Calculated properties

[OFR2] Nb2TiC2 in C2/c: density of states within about 0.4 eV of the Fermi energy = 0.522 states/eV per atom
[HSE06 hybrid DFT] Hf4TaC3N2 in Cm, neutral Hf vacancy (site 2 of 4), 30-atom cell, from the pure elements (remark: doubtful: it includes the strain energy of another functional's geometry): ΔEf = 5.56 eV
[HSE06 hybrid DFT] NiTa2O6 in P42/mnm, Au substituting for Ta, 1 in 8: lattice parameter a = 4.712 Å, unit cell dimension c = 9.120 Å, average bond length at the dopant site (6 nearest neighbors) = 1.987 Å, lattice volume change on a per-atom basis = -0.561 %
[r2SCAN meta-GGA] Ni3CoVSi7 in Amm2, As dopant on a Si site (site 3 of 5), 1 out of 14: substitution energy = 1.00 eV
[r²SCAN+D4] Cs2TeCl4Br2 in I4/mmm, (100) slab, 11.3 Å thick film: theoretical minimum direct band gap = 2.743 eV
[r²SCAN+D3(BJ)] PdGeSe4 in P2/m, nanosheet, 1L nanosheet: E_vac − E_CBM = 5.23 eV
[rev-vdW-DF2] AlAg2Ca5 in Fmmm, neutral Ag on the Al site, 32-atom supercell, elemental reference states (remark: doubtful: it includes the strain energy of another functional's geometry): ΔEf = -0.03 eV
[DSH] VMg2I6 in P-1, S dopant on an I site (next to 3 Mg), 1 out of 24 (remark: doubtful): theoretical largest energy gap near the Fermi level = 2.645 eV, theoretical HOMO-LUMO gap = 2.645 eV
[r2SCAN meta-GGA] Al3Ir in P63/mmc, Sn dopant on an Ir site, with 5.56% tin: density of states within about 0.4 eV of the Fermi energy = 0.203 states/eV per atom
[HSE06 hybrid DFT] bcc vanadium, (10-10) slab, 11.1 Å thick film (remark: doubtful: it includes the strain energy of another functional's geometry): E_surf = 2.83 J m-2; vs expt.: V (bcc, Im-3m): mean surface energy 2.5 J/m²
[r2SCAN meta-GGA] Ga3ZnZr2 in R-3m, neutral O interstitial, cell size N_atoms = 24: density of states within about 0.4 eV of the Fermi energy = 0.394 states/eV per atom
[HSE06 hybrid DFT] Mg5STe4 in Imm2: ρ = 3.546 g/cc, average distance from each atom to its closest neighbor = 2.661 Å, lattice parameter a = 4.444 Å, lattice parameter b = 22.38 Å, unit cell dimension c = 6.252 Å, average distance from Te to its 4 nearest neighbors = 2.783 Å
[TM] FeCo5 in P4/mmm, (110) surface, 6.9 Å film (remark: doubtful: it includes the strain energy of another functional's geometry): E_surf = 3.02 J m-2
[r²SCAN+SOC] Al4ZnAg3Ba2 in P-4m2, neutral vacant Zn site, cell size N_atoms = 40: density of states within about 0.4 eV of the Fermi energy = 0.584 states/eV per atom
[PET-OMat-S (machine-learned potential)] Pb2SSe in P4/nmm, (101) slab, 12.3 Å thick film: E_surf = 0.30 J m-2
[HSE06 hybrid DFT] LaYAgCu in P4mm: density of states within about 0.4 eV of the Fermi energy = 0.681 states/eV per atom
[DFT (PBEsol)] InPt2Sr2 in C2/c, (010) slab, 5.9 Å thick film: work function Φ = 2.97 eV
[HSE06 hybrid DFT] InGa2N3 in Pmn21, Sn substituting for In, 1 in 4: theoretical largest energy gap near the Fermi level = 1.346 eV, theoretical HOMO-LUMO gap = 0.000 eV
[SCAN+rVV10] Ca2AsH in Cmcm, neutral H vacancy, 32-atom cell: net spin magnetic moment per cell = 1 μB, maximum spin magnetic moment on a single atom = 0.052 μB
[DFT (PBEsol)] In2AlNP2 in Imm2, (010) surface, 7.9 Å film: E_vac − E_CBM = 4.36 eV
[DFT-LDA] PtSSe in P3m1: density of states within about 0.4 eV of the Fermi energy = 0.164 states/eV per atom
[r2SCAN meta-GGA] Al2ScN3 in Cm, neutral Al on the Sc site (site 2 of 2), cell size N_atoms = 36: average outward displacement of the defect's nearest neighbors = -0.155 Å, maximum host-atom displacement = 0.214 Å
[SOGGA11] AgCu2GaS4 in I-42m, Sn substituting for Ga, 1 in 4: density of states within about 0.4 eV of the Fermi energy = 0.615 states/eV per atom
[MACE-MPA-0 (machine-learned potential)] InZnAgPd in F-43m, Al dopant on a Zn site, 1 out of 8: substitution energy = -0.19 eV